r2SCAN+rVV10 gives NaTl2SbS4 (Pmn21) a principal component of the electric field gradient at the antimony site of 4.25 ×10²¹ V/m², an asymmetry parameter of the electric field gradient at Sb of 0.36, an absolute value of eQV_zz/h at the antimony nucleus of 55.8 MHz and a position of the highest-frequency peak in the antimony NQR spectrum of 16.3 MHz.
HSE predicts that RaRe2O8 (P-3m1) has a theoretical direct gap E_g^dir of 5.54 eV, a theoretical fundamental gap including spin–orbit effects of 5.49 eV and a theoretical lowest direct bandgap including spin-orbit interaction of 5.51 eV.
r2SCAN+U gives Cr2ZrTaO8 (Cmmm) a principal component of the electric field gradient at the chromium site of -3.44 ×10²¹ V/m², an asymmetry parameter of the electric field gradient at Cr of 0.34, an absolute value of eQV_zz/h at the chromium nucleus of 12.5 MHz, a position of the highest-frequency peak in the chromium NQR spectrum of 6.36 MHz, a principal component of the electric field gradient at the zirconium site of 7.60 ×10²¹ V/m² and an asymmetry parameter of the electric field gradient at Zr of 0.12.
r²SCAN predicts that Hf3Cu2Ge3 (Cmcm) has a reflectance at a wavelength of 450 nm of 48 %, a reflectance at a wavelength of 550 nm of 50 %, a reflectance at a wavelength of 633 nm of 51 % and a reflectance at a wavelength of 650 nm of 51 %.
r²SCAN predicts that Y3CmS6 (P21/m) has an electron density-of-states effective mass of 0.94 m_e, a CB effective density of states at 300 K of 2.3e+19 per cm³, a ΔE to next CB (same spin) of 0.49 eV, a hole mass of 0.76 m_e, a density of states effective mass of holes of 1.0 m_e and a valence-band effective DOS at 300 K of 2.6e+19 per cm³.
HSE predicts that Cs5Ce2F12 (C2/m) has a largest unsigned sphere-projected magnetic moment among cerium sites of 0.48 Bohr magnetons.
r2SCAN+rVV10 predicts that the 99Ru Mössbauer spectrum of C24H16Cl4I2N4O4Ru2 (P-1) has a Ru Mössbauer isomer shift with respect to ruthenium metal of -0.18 mm/s, a signed quadrupole coupling constant (QCC) of Ru of 0.96 mm/s, a principal component of the electric field gradient at the ruthenium site of 12.4 ×10²¹ V/m² and an asymmetry parameter of the electric field gradient at Ru of 0.21.
r2SCAN+rVV10 predicts that Nb2NiSe5 (Cmcm) has an ω_p of 1.17 eV, a Fermi velocity v_F (rms) of 2.44 ×10⁵ m/s, an interconnect figure of merit ρλ of 101 ×10⁻¹⁶ Ω m², an ω_p,min of 0.27 eV, a largest principal value of ω_p of 1.88 eV and a ρ × λ (best axis) of 41.4 ×10⁻¹⁶ Ω m².